[SevenNet-l3i5 (machine-learned potential)] Ti6C3N2 (C2/m), -3% biaxial strain in the (010) plane: strain energy per atom = 28.53 meV atom⁻¹, mean in-plane stress σ_∥ (positive = tensile) = -14.43 GPa
[DFT-LDA] monoclinic In2Sc3AlN6 (Pm): calculated minimum direct energy gap = 1.435 eV